First-principles data

Na7Co2O6 (Cc)
functional: r²SCAN+U
mean Na Bader volume: 9.0 Å^3
mean Co Bader volume: 15.8 Å^3
mean O Bader volume: 19.6 Å^3

LaY2ScSb4 (P2/m)
functional: r²SCAN+rVV10
NN Sc–Sb separation: 3.04 Å
NN Y–Sb separation: 3.05 Å
NN La–Sb separation: 3.16 Å

Sr2CoN2 (C2/m)
functional: r2SCAN
average on-site plus induced spin moment μs per Co: 2.13 μB

tetragonal Ta5VMo4 (P4/mmm)
functional: r2SCAN
atomic volume: 16.6 Å^3/atom